First-principles data

BLYP gives the As(S) defect in GaCuSSe (#156) (with 11.1% arsenic) a density of states within about 0.4 eV of the Fermi level of 0.196 states/eV per atom.
DFT (PBE) gives a (100)-oriented SnTiO4 surface (#119) (film thickness 3.8 Å) an electron affinity of 4.93 eV.
PET-OMat-S (machine-learned potential) gives the neutral V(Ga) defect (site 1 of 2) in Al2GaAs3 (#156) (supercell size: 36 atoms, reference: pure elements) a formation energy of 3.16 eV.
DFT (LDA) gives Ga6AsP3N2 (#1) a volume of 16.8 Å³/atom.
DFT (PBE) predicts that chalcopyrite zinc silicon phosphide has a computed band gap of 1.36 eV. When it is measured, the band gap is 2.17 eV (chalcopyrite).
rVV10 predicts that Cl substituting for S (site 3 of 4) in WMo3S4Te4 (P3m1) (1 in 16) (remark: doubtful) has a net spin moment of the cell of 0.235 μB and a largest spin moment on one atom of 0.072 μB.
DFT (PBEsol) gives O substituting for H in KRbH2 (P4/mmm) (12.5% O) (remark: doubtful: the moment doesn't fit the electron count, so bands are partly filled on this k-mesh) a net spin moment of the cell of 0.677 μB and a largest spin moment on one atom of 0.230 μB.
HSE06@PBE predicts that a 2D form of CaH4CdO4 (#10) (2-layer) has an ionization potential of 5.90 eV.
DFT (PBEsol) predicts that a (110)-oriented B2 AlIr surface (film thickness 8.5 Å) has a mean distance to the nearest neighbour of 2.539 Å, a distance between the film's outermost nuclei of 6.564 Å and a shortest distance between two atoms of 2.494 Å.
PBE+D3 predicts that N substituting for O (2-fold site) in Al2H3P3O9 (P63/m) (1 in 18) (remark: doubtful: it includes the strain energy of another functional's geometry) has a substitution energy of 4.98 eV.
DFT (r2SCAN) predicts that a (0001)-oriented alpha-quartz germanium dioxide surface (film thickness 15.2 Å) has a surface energy of 0.74 J/m2.
r²SCAN+SOC gives the Ga(Al) defect (next to 6 Al and 6 V) in Al2V3TiC2 (#156) (1 out of 8) a density of states within about 0.4 eV of the Fermi level of 0.489 states/eV per atom.
MACE-MPA-0 (machine-learned potential) gives Al2AgCo (#123) a formation energy of -0.33 eV/atom.
DFT (PBEsol) predicts that a (001) surface slab of SnCuAg (~13 Å thick, outermost Sn replaced by Au) has a mean distance to the nearest neighbour of 2.653 Å, a height between the outermost atoms of 9.695 Å and a distance from a replaced site to the nearest atom of the rest of the film of 2.606 Å.
DFT (PBEsol) predicts that the S(Cl) defect in lithium tetrachlorozincate (#141) (1 out of 16) has a lattice constant a of 7.225 Å, a lattice constant c of 10.29 Å, a mean distance from the doped site to its 4 nearest neighbours of 2.503 Å and a change in volume per atom of 0.180 %.
HSE06@PBE predicts that the (11-20) surface of InAl2As3 (P3m1) (6.2 Å film) has a computed band gap of 1.04 eV.
optB88-vdW gives W4S3O5 (#8) a computed smallest direct gap of 1.330 eV.
DFT (PBEsol) predicts that Fe3Mn3HfSiGe5 (#3) has a formation energy of -0.36 eV/atom.
DFT (PBEsol) gives the (001) surface of MoGe2 (Pnma) (4.3 Å film) a surface energy of 2.37 J/m2.
DFT (PBE) gives a (100)-oriented GaRu2P surface (#4) (film thickness 9.4 Å) a computed band gap of 0.00 eV.
DFT (PBEsol) gives the neutral O(i) defect in ordered Zr0.5Ti0.5Si2 (#13) (36-atom host supercell) a density of states within about 0.4 eV of the Fermi level of 0.334 states/eV per atom.
LDA+SOC gives a (100)-oriented RhLaGe3 surface (#107) (film thickness 4.4 Å) a density of states within about 0.2 eV of the Fermi level of 0.709 states/eV per atom.
DFT (PBE) gives the neutral V(P) defect (next to 6 Cr) in Cr2WP3 (#187) (24-atom host supercell) a density of states within about 0.4 eV of the Fermi level of 0.756 states/eV per atom.
rev-vdW-DF2 gives a sheet of ZrSeS2 (Pm) (2 layers) a cleavage energy of 0.31 J/m2.